Calculated properties

We ran r2SCAN+U on lithium iron molybdenum oxide (Li2Fe2MoO5) [P2_1] and found that its V/N is 10 Å3/atom. When ZnSnP2 [P-4m2] is calculated with r2SCAN+rVV10, the V/N is 22 Å3/atom.